When the InTe₂Th₃ (010) surface in #63 is calculated with r2SCAN meta-GGA (remark: on the first side of (010), next to Th), the r2SCAN E_act for surface dissociation of CH₄ (gas-phase initial state) is 1.32 eV, the r2SCAN CH₄* dissociation barrier is 1.44 eV, the E_TS for CH₄ dissociation in r2SCAN is 1.32 eV and the dissociative chemisorption energy of CH₄ with fragments on neighbouring sites at the r²SCAN level is 0.42 eV.
When the cubic zirconium(IV) nitride (100) surface is calculated with r2SCAN meta-GGA (remark: on (100), C next to Zr, H to N and Zr), the r2SCAN E_act for surface dissociation of CH₄ (gas-phase initial state) is 0.32 eV, the r2SCAN CH₄* dissociation barrier is 0.62 eV and the E_TS for CH₄ dissociation in r2SCAN is 0.32 eV.